DFT results

formula, space group, system, method, remark, conduction-band effective mass [m_0], observed
AlFeN2O8, "C2, #5", -, revPBE, doubtful, 4.84, -
rutile (titanium dioxide), -, at a pressure of 12 GPa, DFT-PBE, doubtful, 0.83, "TiO2 (anatase, I41/amd) at ambient pressure: electron mass 1 m_e (approximate)"
Ag6STeI2, C2, -1.5% uniaxial strain along [001], DFT-PBE, -, 0.09, -
Zn2MgO3, "C2/m, #12", +1.5% biaxial strain parallel to (001), DFT-PBEsol, -, 0.22, -
ZnTiO3, R-3, on the lattice of CdTiO3, DFT-PBE, doubtful, 2.99, -
Ge3Si3N8, "R3, #146", [0001] axis strained uniaxially by -1.5%, DFT-PBEsol, -, 0.38, -
aluminum titanate, "Cmc21, #36", [010] axis strained uniaxially by +3%, DFT-PBEsol, doubtful, 4.38, -
Zn8CdMgSe10, "P3m1, #156", +1.5% biaxial strain parallel to (10-10), DFT-r2SCAN, -, 0.13, -
HfBaO2S, "P4/mmm, #123", same cell size and shape as PbHfO2S, AM05, -, 0.39, -
CuLiS, "P63/mmc, #194", "under biaxial strain of +3% in the (0001) plane, other dimensions fixed", LDA (VWN), -, 0.11, -
SnHfS4, "P-3m1, #164", [11-20] axis strained uniaxially by -1.6%, r2SCAN+D3(BJ), doubtful, 0.46, -
alpha-GeSe, Pnma, -3% uniaxial strain along [001], MS2, -, 0.23, -
TiSnPb2O6, "Pmm2, #25", -, DFT-PBE, -, 0.81, -
AlGaN2, "P3m1, #156", -, GLLB-SC, -, 0.25, -
ZrSSe, -, "sheet, isotropic in-plane strain of -0.8%", GFN1-xTB (tight binding), -, 1.04, -
GaK2BO4, "F-43m, #216", -, DFT-r2SCAN, -, 0.44, -
ZrHfSeS3O2, -, "sheet, isotropic in-plane strain of +2%", DFT-PBEsol, -, 0.80, -
Hf2SrBaO6, "Pmm2, #25", +2% biaxial strain parallel to (100), DFT-r2SCAN, -, 0.55, -
GaIn3Se4, "P3m1, #156", [0001] axis strained uniaxially by -1%, PBE+D3(BJ), doubtful: the gap is so narrow that the bands may be inverted, 0.06, -
Zn6S5Se, P3m1, -1% biaxial strain in the (0001) plane, DFT-PBE, -, 0.17, -
GeBi2S2Te2, "R3m, #160", -, r2SCAN+rVV10, -, 0.19, -
In4SiO8, C2/m, at 1.5 GPa, DFT-PBEsol, -, 0.22, -
rock-salt RbBr, Fm-3m, +1.5% biaxial strain in the (110) plane, DFT-PBEsol, -, 0.37, -
SnGe3Se8, "P-4, #81", -, DFT (LDA), doubtful: it relaxed to a cell whose proportions differ from the given one's by over 8%, 0.31, -